HfZr3O8 (space group P-4m2) | revPBE (remark: doubtful) | reciprocal of the direction-averaged inverse hole effective mass: 1.629 mₑ
spinel NbZnLiO4 | GGA-PBEsol | reciprocal of the direction-averaged inverse hole effective mass: 2.422 mₑ
GeBi3SbTe7 (space group P3m1, no. 156), +2.4% uniaxial strain along [11-20] | rev-vdW-DF2 (remark: doubtful: the gap is so narrow that the bands may be inverted) | reciprocal of the direction-averaged inverse hole effective mass: 0.067 mₑ
AlGa2ScO6 (space group R3, no. 146), -1.5% biaxial strain in the (0001) plane | GGA-PBEsol (remark: doubtful) | reciprocal of the direction-averaged inverse hole effective mass: 2.047 mₑ
Mg2GeSiO6 (space group Cc), +1.5% shear strain between [100] and [010] | RPBE | reciprocal of the direction-averaged inverse hole effective mass: 3.917 mₑ
Ag2GeS3 (space group Cmc21, no. 36) | GGA-PBEsol | reciprocal of the direction-averaged inverse hole effective mass: 0.887 mₑ
Sn3SiO8 (space group R-3) | optB88-vdW (remark: doubtful: the k-points may have missed a band edge, or a crossing of bands) | reciprocal of the direction-averaged inverse hole effective mass: 3.425 mₑ
ZrCl4 (space group P2/c, no. 13) | r²SCAN (remark: doubtful) | reciprocal of the direction-averaged inverse hole effective mass: 1.820 mₑ
orthorhombic PbO, +2.25% shear strain between [001] and [100] | PBE+D3(BJ) | reciprocal of the direction-averaged inverse hole effective mass: 2.084 mₑ | energy relative to the unstrained structure: 0.241 meV per atom | τ_shear: 0.173 GPa
Bi2Se3 (space group Pnma, no. 62) | DFT-LDA | reciprocal of the direction-averaged inverse hole effective mass: 0.453 mₑ; vs experiment: Bi2Se3 (R-3m): hole mass 0.125 m_e
HgSbNI2 (space group Amm2, no. 38) | rev-vdW-DF2 | reciprocal of the direction-averaged inverse hole effective mass: 0.955 mₑ
SnGe2SiO8 (space group C2, no. 5) | PBE+D3(BJ) | reciprocal of the direction-averaged inverse hole effective mass: 3.270 mₑ
PtCs2H3F3 (space group Fmm2, no. 42) | GGA-PBEsol | reciprocal of the direction-averaged inverse hole effective mass: 2.839 mₑ | Hill-averaged shear modulus G_H: 7.22 GPa | isotropic Young's modulus in the Voigt–Reuss–Hill (VRH) scheme: 18.98 GPa | Hill-averaged Poisson ratio: 0.314 | longitudinal wave velocity of the polycrystalline aggregate: 2.284 km s⁻¹
Ge2N2O (space group Cc), +0.5% uniaxial strain along [010] | optB86b-vdW | reciprocal of the direction-averaged inverse hole effective mass: 1.892 mₑ
GeTi2O6 (space group C222, no. 21) | DFT-LDA (remark: doubtful) | reciprocal of the direction-averaged inverse hole effective mass: 2.241 mₑ
SiGeO4 (space group Pmn21, no. 31) | PBE+U | reciprocal of the direction-averaged inverse hole effective mass: 1.311 mₑ
Ti3SrBa2O9 (space group P4/mmm, no. 123) | r²SCAN (remark: doubtful) | reciprocal of the direction-averaged inverse hole effective mass: 1.236 mₑ
HgCd2S3 (space group P3m1, no. 156), +2% biaxial strain in the (0001) plane, other dimensions held | GGA-PBE (remark: doubtful: the gap is so narrow that the bands may be inverted) | reciprocal of the direction-averaged inverse hole effective mass: 0.124 mₑ
Ga2PAs (space group P3m1) | GGA-PBEsol | reciprocal of the direction-averaged inverse hole effective mass: 0.149 mₑ
Sr2HfSnO6 (space group Fm-3m), on the lattice of Sr2HfGeO6 | GGA-PBEsol (remark: doubtful) | reciprocal of the direction-averaged inverse hole effective mass: 1.105 mₑ
high quartz (SiO2) | r²SCAN (remark: doubtful) | reciprocal of the direction-averaged inverse hole effective mass: 2.777 mₑ
NaCrO2 (space group C2/m), -1.5% uniaxial strain along [001] | GGA-PBEsol | reciprocal of the direction-averaged inverse hole effective mass: 2.293 mₑ | maximum local spin moment: 2.684 μ_B | energy relative to the unstrained structure: 1.485 meV per atom | tension-positive uniaxial stress: -2.942 GPa
TiNaKO3 (space group C2/c, no. 15) | GGA-PBEsol (remark: doubtful) | reciprocal of the direction-averaged inverse hole effective mass: 2.362 mₑ
AlGa4PAs4 (space group Cm, no. 8), +2.25% biaxial strain in the (001) plane, other dimensions held | GGA-PBE | reciprocal of the direction-averaged inverse hole effective mass: 0.125 mₑ